formula  space group  case  method  theoretical maximum bandgap in the neighbourhood of the Fermi energy [eV]  theoretical electronic gap between occupied and empty levels [eV]
TaNbAs2O10  Pm  neutral O vacancy (site 1 of 10), 28-atom cell  HSE06  3.587  3.587
orthorhombic hafnium germanate (HfGeO₄)  #65  neutral O vacancy (next to 1 Ge and 2 Hf), calculated in a cell of 24 atoms  HSE06@PBE  2.971  2.971